Simulation summary

[rev-vdW-DF2] clean Ir(111) surface, band of the antisymmetric deformation of CH3 bonded to N (mixed with the umbrella of CH3 bonded to N; the lower in wavenumber of 2 such; one mode per cell) at the reacting site after the step Hf(NMe2)4 → Hf(NMe2)3* + NMe2*, 1.0 nm² surface cell (remark: not checked against measurements; the product may have lower forms): infrared intensity (per cell, field normal to the surface) = 0.0 km/mol
[LAK on r²SCAN geometries] amorphous oxide of Ga and Zn in the atomic ratio 1:2, O atom (bonded to 4 Zn at 1.87 to 2.06 Å), melt-quench model no. 4, without defects (remark: such values missed their lab check; a learned potential made the glass): quadrupole coupling C_Q of ¹⁷O = -2.59 MHz
[r²SCAN+rVV10] La-doped polar orthorhombic Hf0.5Zr0.5O2 (Pca2₁) with La on 12.5% of cation sites and charge-compensating vacancies on 3.12% of O sites, epitaxially strained to the (111) plane of the polar phase at 0% biaxial strain, in its own lowest-energy orientation, single Hf14Zr14La4O62 SQS (remark: not checked against measurements): shortest edge of the pseudocubic cell = 5.125 Å, middle edge of the pseudocubic cell = 5.171 Å, longest edge of the pseudocubic cell = 5.274 Å
[r²SCAN] 4H-silicon carbide [P63mc], C_i-Mg_Si pair, minimum-energy configuration at every charge state (remark: not checked against measurements): relaxation volume (charge -1, Fermi level at the valence band top) = 17.8 Å³, relaxation volume (charge -1, Fermi level at the conduction band bottom) = 17.4 Å³, slope of the formation energy with tensile biaxial strain in the (001) plane (charge -1, Fermi level at the valence band top) = -491 meV/%, slope of the formation energy with tensile strain under uniaxial stress along [100] (charge -1, Fermi level at the valence band top, minimum over orientations) = -342 meV/%, slope of the formation energy with tensile strain under uniaxial stress along [100] (charge -1, Fermi level at the valence band top, maximum over orientations) = -124 meV/%